DFT results

With r2SCAN, we obtain for Y2Ge (P-62m) (spin-restricted) a heat of formation of -0.72 eV atom⁻¹.

Calculations on RbTlS4 (P1) with r2SCAN+rVV10 yield a heat of formation of -0.51 eV atom⁻¹.

With r2SCAN+rVV10, we obtain for Ni2PtSn4 (C2/m) a heat of formation of -0.34 eV atom⁻¹.

With r2SCAN, we obtain for InNb3O9 (C2/c) a heat of formation of -2.56 eV atom⁻¹.

Calculations on SrAlSiN3 (Pmc2_1) with r2SCAN yield a heat of formation of -1.45 eV atom⁻¹.

Calculations on Sc2RhSn6 (Cmmm) with r2SCAN yield a heat of formation of -0.43 eV atom⁻¹.

Calculations on rutile PdO2 with r2SCAN yield a heat of formation of -0.40 eV atom⁻¹.

With r2SCAN, we obtain for TiTaTc2 (Fm-3m) a heat of formation of -0.59 eV atom⁻¹.

Calculations on wurtsalt ZnZrN2 (P3m1) with r2SCAN yield a heat of formation of -1.12 eV atom⁻¹.

With r2SCAN, we obtain for In2MoO6 (P321) a heat of formation of -1.93 eV atom⁻¹.

With r2SCAN, we obtain for Pb3CuGe5O14 (C2/c) a heat of formation of -1.61 eV atom⁻¹.

With r2SCAN+rVV10, we obtain for Ba3Au3Zn (Cmcm) a heat of formation of -0.63 eV atom⁻¹.